Simulation summary

Compound	Symmetry	System	Functional	Remark	Formation energy [eV/atom]
hexagonal ordered W0.5Mo0.5SeS	P-6m2, no. 187	-	rev-vdW-DF2	doubtful: it includes the strain energy of another functional's geometry	-0.77
tetragonal SnCuO2	P4mm, no. 99	-	SevenNet-l3i5 (machine-learned potential)	doubtful: it includes the strain energy of another functional's geometry	-0.85
hexagonal ReSSe	P-6m2, no. 187	-	LDA	-	-0.30
rhombohedral SnHgSeTe	R3m, no. 160	-	PBEsol	-	-0.22
orthorhombic ordered Sn0.25Ge0.5Si0.25O2	Imm2, no. 44	-	MACE-MPA-0 (machine-learned potential)	-	-1.98
GaScN2	P-4m2	-	PET-OMat-S (machine-learned potential)	-	-1.01
SnSi3O8	Imm2	-	SevenNet-0 (machine-learned potential)	-	-2.29
PbSi7C8	P3m1	-	PBEsol	-	0.06
Sn2ZnSe3	P-3m1	-	PET-OMAD-S (machine-learned potential)	-	-0.42
monoclinic In4Sb2STe8	C2/m, no. 12	-	r²SCAN	doubtful: it includes the strain energy of another functional's geometry	-0.33
monoclinic ordered Cs0.5Rb0.5Fe2As2	C2/m, no. 12	FM state	PBE	doubtful: it includes the strain energy of another functional's geometry	-0.24
trigonal In3P2Sb	P3m1, no. 156	-	r²SCAN	-	-0.27